Simulation summary

| Compound | Symmetry | System | Theory | Remark | Result |
|---|---|---|---|---|---|
| ordered WS₁.₅Se₀.₅ | P3m1 | ε_biax = -2.4% in the (0001) plane | GFN1-xTB (tight binding) | - | cell volume per atom 16.7 A^3/atom |
| gamma-LiAlO₂ | - | ε_biax = -0.8% in the (001) plane | DFT (PBEsol) | without LO-TO splitting | highest-frequency Γ mode without LO–TO splitting 835 cm^-1 |
| RbOH | P2₁/m | ε_biax = +0.8% in the (001) plane | DFT (PBE) | - | cell volume per atom 18.5 A^3/atom |
| ordered Mg₀.₅Zn₀.₅GeO₃ | R3 | at the lattice parameters of MgZnSn₂O₆ | SevenNet-l3i5 (machine-learned potential) | - | single-crystal elastic constant C44 23.93 GPa; VRH Poisson's ratio 0.200; polycrystalline longitudinal sound velocity 4.631 km/s; transverse acoustic velocity v_T in polycrystalline form 2.836 km/s; Debye temperature derived from elastic moduli 409.1 K |